Q: What does PET-MAD corrected by r²SCAN, by classical dynamics give for pentalithium aluminate (Li5AlO4) (space group Ccc2, no. 37) (element: Li, temperature: 600, vacancies: 2) (remark: an upper limit)?
A: The log10 of Li's tracer diffusion coefficient (or its upper limit) at 600 K with 2% of its sites empty, in dynamics under a potential corrected by DFT is -6.61 cm²/s and the log ionic conductivity of Li (or its upper limit) at 600 K with 2% of its sites empty is -1.09 log₁₀ of S/cm.